Simulation summary

We ran rVV10+U on plutonium triiodide (Cmcm, No. 63) and found that its largest on-site spin moment is 4.894 μB. When Rb2CdNiF6 (Fm-3m, No. 225) is calculated with PBEsol+U (remark: not the ground state), the largest on-site spin moment is 1.780 μB. We ran GAM on samarium oxyfluoride (Pnma, No. 62) and found that its largest on-site spin moment is 5.269 μB. We ran HSE06 hybrid DFT on a (10-10)-oriented surface of CdCo2F6 (P-31m, No. 162) (d_slab = 17.9 Å) and found that its largest on-site spin moment is 2.738 μB. When F substituting for O (site 4 of 7) in Na2ZrGe2O7 (P-1) (1 in 14) is calculated with HSE06 hybrid DFT (remark: doubtful: differences from other cells or methods may come from unequal k-meshes, smearings or other settings), the largest on-site spin moment is 0.145 μB. When a 2D slab of FeCuO (P4/nmm, No. 129) (layer count 2) is calculated with HISS (remark: not the ground state; doubtful: the cells may be in different spin or electronic states, so their differences needn't come from the stated change), the largest on-site spin moment is 3.568 μB. We ran HSEsol on a (010)-oriented surface of double perovskite Ca2NiWO6 (d_slab = 11.0 Å) and found that its largest on-site spin moment is 1.743 μB. We ran DD-r2SCANH on MnCdAl4O8 (F-43m, No. 216) and found that its largest on-site spin moment is 4.566 μB. We ran OFR2 on K2NiO2 (I4/mmm) and found that its largest on-site spin moment is 1.232 μB. We ran HSEsol on a (010)-oriented surface of double perovskite In2MnNiO6 (d_slab = 8.0 Å) and found that its largest on-site spin moment is 2.817 μB. We ran HSE06 hybrid DFT on Lu substituting for Ag in AgBC4N4 (P-43m) (1 in 4) (remark: doubtful: differences from other cells or methods may come from unequal k-meshes, smearings or other settings) and found that its largest on-site spin moment is 0.255 μB. We ran DFT-LDA on LiRuBi2O6 (R3, No. 146) (remark: not the ground state; doubtful: the moment doesn't fit the electron count, so bands are partly filled on this k-mesh) and found that its largest on-site spin moment is 1.090 μB. When Ta2WVS8 (P3m1, No. 156) is calculated with HSE06+D3(BJ), the largest on-site spin moment is 1.206 μB. When an antimony atom occupying a boron lattice site in magnesium boron nitride (P4/mmm, No. 123) (1 out of 8) is calculated with r2SCAN meta-GGA, the largest on-site spin moment is 0.141 μB. We ran optB88-vdW on the (001) surface of NiSiO3 (C2/c) (4.9 Å film) and found that its largest on-site spin moment is 1.637 μB. We ran r2SCAN+D3(BJ) on a neutral phosphorus vacancy (next to 4 Ga) in Ga3AlP4 (I2_12_12_1, No. 24) (supercell size: 32 atoms) and found that its largest on-site spin moment is 0.075 μB. When a selenium atom occupying an indium lattice site in wolframite indium niobate (1 out of 4) is calculated with r2SCAN+rVV10 (remark: doubtful: the result may have an error that comes from the set-up or the analysis), the largest on-site spin moment is 0.247 μB. When Al substituting for Pb (site 2 of 3) in Pb3TiO5 (P21) (1 in 12) is calculated with HSE06 hybrid DFT (remark: doubtful: the result may have an error that comes from the set-up or the analysis), the largest on-site spin moment is 0.094 μB. We ran r2SCAN meta-GGA on the (100) surface of YScCr2O8 (I-4m2) (6.9 Å film) and found that its largest on-site spin moment is 0.847 μB. When a tungsten atom occupying a tantalum lattice site in SbTaO4 (Pnna, No. 52) (1 out of 8) is calculated with r2SCAN meta-GGA (remark: doubtful), the largest on-site spin moment is 0.442 μB. When a (001)-oriented surface of ferropseudobrookite (iron dititanate) (d_slab = 15.0 Å) is calculated with r2SCAN meta-GGA, the largest on-site spin moment is 3.557 μB. When Al substituting for Ge (site 2 of 2) in Co2Ge3O8 (C2/m) (1 in 6) is calculated with r2SCAN+rVV10 (remark: doubtful: the run may have ended in a false, metastable or unconverged electronic or spin state), the largest on-site spin moment is 2.699 μB. We ran GGA-PBEsol on Cu2Mn2Ga2Se5S (P1, No. 1) (remark: not the ground state) and found that its largest on-site spin moment is 4.161 μB and its enthalpy of mixing ΔH_mix from the Cm end members CuMnGaS3 and CuMnGaSe3 is -1.403 meV/atom. We ran PBEsol+SOC on TmVO4 (I41/amd) and found that its largest on-site spin moment is 1.682 μB and its largest orbital moment magnitude on any atom is 2.836 μB.